DFT results

We ran r2SCAN on hexagonal AgPd$_5$Mg$_3$ in P6$_3$/mcm and found that its real part of the relative permittivity at 633 nm is -6.3 and its Im(ε) at 633 nm is 13.
When TiVCP in P63mc is calculated with r2SCAN, the real part of the relative permittivity at 633 nm is 3.3 and the Im(ε) at 633 nm is 21.
When orthorhombic IrCaP in Pmc2$_1$ is calculated with r2SCAN, the real part of the relative permittivity at 633 nm is 4.7 and the Im(ε) at 633 nm is 9.3.
When orthorhombic GaZn$_2$ in Cmcm is calculated with r2SCAN, the real part of the relative permittivity at 633 nm is -28 and the Im(ε) at 633 nm is 35.
We ran r2SCAN on monoclinic In$_2$Au$_4$Ca$_3$ in C2/m and found that its real part of the relative permittivity at 633 nm is -2.8 and its Im(ε) at 633 nm is 14.
We ran r2SCAN on hexagonal AlHf$_4$C$_2$P in P$\bar{6}$m2 and found that its real part of the relative permittivity at 633 nm is 3.1 and its Im(ε) at 633 nm is 18.
We ran r2SCAN on ScAgZnIn in F-43m and found that its real part of the relative permittivity at 633 nm is -9.1 and its Im(ε) at 633 nm is 24.
We ran r2SCAN on HfCo3B2 in P6/mmm and found that its real part of the relative permittivity at 633 nm is -3.3 and its Im(ε) at 633 nm is 24.
When Ta6CoAs2 in P-62m is calculated with r2SCAN, the real part of the relative permittivity at 633 nm is 2.5 and the Im(ε) at 633 nm is 23.
When tetragonal RhTa$_2$Ti$_2$ in I4/mmm is calculated with r2SCAN, the real part of the relative permittivity at 633 nm is -6.7 and the Im(ε) at 633 nm is 20.
When tetragonal IrRhSrB$_2$ in I$\bar{4}$m2 is calculated with r2SCAN, the real part of the relative permittivity at 633 nm is 4.1 and the Im(ε) at 633 nm is 11.
When orthorhombic NbTa$_2$Ge in Cmcm is calculated with r2SCAN, the real part of the relative permittivity at 633 nm is 3.5 and the Im(ε) at 633 nm is 24.
When monoclinic BiAuPd$_4$ in C2/m is calculated with r2SCAN, the real part of the relative permittivity at 633 nm is -9.3 and the Im(ε) at 633 nm is 18.
We ran r2SCAN on tetragonal Pt$_4$Ni$_3$Fe in I4/mmm and found that its real part of the relative permittivity at 633 nm is -9.8 and its Im(ε) at 633 nm is 28.
When tetragonal ZnAg$_2$ in I4/mmm is calculated with r2SCAN, the real part of the relative permittivity at 633 nm is -20 and the Im(ε) at 633 nm is 2.7.
We ran r2SCAN on tetragonal RhTa$_2$B$_2$ in P4/mbm and found that its real part of the relative permittivity at 633 nm is 10 and its Im(ε) at 633 nm is 21.
We ran r2SCAN on orthorhombic Zr$_6$ON$_2$ in Pnnm and found that its real part of the relative permittivity at 633 nm is 2.3 and its Im(ε) at 633 nm is 16.
When orthorhombic Sn$_4$PtRhBa$_2$ in Amm2 is calculated with r2SCAN, the real part of the relative permittivity at 633 nm is 2.7 and the Im(ε) at 633 nm is 11.
We ran r2SCAN on orthorhombic MoNb$_5$ in Cmmm and found that its real part of the relative permittivity at 633 nm is -2.8 and its Im(ε) at 633 nm is 23.
We ran r2SCAN on orthorhombic Au$_3$AgBa$_3$ in Imm2 and found that its real part of the relative permittivity at 633 nm is -3.7 and its Im(ε) at 633 nm is 11.
We ran r2SCAN on triclinic Al$_2$Ga$_2$Mg$_7$ in P$\bar{1}$ and found that its real part of the relative permittivity at 633 nm is -27 and its Im(ε) at 633 nm is 32.
When hexagonal Zn in P6$_3$/mmc is calculated with r2SCAN, the real part of the relative permittivity at 633 nm is -20 and the Im(ε) at 633 nm is 62.
When orthorhombic ZnNiLaCa in Amm2 is calculated with r2SCAN, the real part of the relative permittivity at 633 nm is -7.0 and the Im(ε) at 633 nm is 18.
We ran r2SCAN on rhombohedral GaCr$_3$Ta$_2$ in R$\bar{3}$m and found that its real part of the relative permittivity at 633 nm is 1.7 and its Im(ε) at 633 nm is 30.